Simulation summary

crystal	space group	theory	atomic volume [Å³ per atom]
AgNi2Ga	P4/mmm	HSE06	13
monoclinic LaErIr$_2$Al intermetallic	#5	SevenNet-0 (machine-learned potential)	21